Calculated properties

DFT (r2SCAN) gives a (010)-oriented Cu$_2$Mg$_2$Ca surface [C2/m, No. 12] (slab thickness = 8.1 Å) a work function φ of 3.48 eV.
DFT (r2SCAN) predicts that a (11$\bar{2}$0)-oriented FeBaTeO$_6$ surface [P312, No. 149] (slab thickness = 7.6 Å) has a work function φ of 6.69 eV.
DFT (LDA) gives a (100)-oriented Pd$_2$HfSi$_2$ surface [I4/mmm, No. 139] (slab thickness = 7.8 Å) a work function φ of 4.94 eV.
HISS gives a (001)-oriented Bi$_5$Se$_8$ surface [F$\bar{4}$3m, No. 216] (slab thickness = 11.9 Å) a work function φ of 5.54 eV.
r²SCAN+SOC predicts that a (110)-oriented AlAu$_2$Pd$_2$ surface [I4/mmm, No. 139] (slab thickness = 8.2 Å) has a work function φ of 4.90 eV.
DFT (r2SCAN) predicts that a (010) film of Y7Pd2S2 (about 15 Å thick (on the ordered crystal's own axes)) has a work function φ of 3.71 eV.
HSE12 gives a slab cut parallel to the (110) plane of CrCs$_2$F$_6$ (thickness of about 13 Å, with substitution of the outermost F by Br) (remark: doubtful: this k-mesh is coarse for a metal) a work function φ of 6.99 eV.
hybrid DFT (HSE06) predicts that a (100)-oriented AgNiCaGe surface [P4/nmm, No. 129] (slab thickness = 5.9 Å) has a work function φ of 3.05 eV.